First-principles data

Formula & Space group & Functional & Calculated monolayer band gap [eV] \\
\hline
RhPoAt & C2/m & HSE & 1.21 \\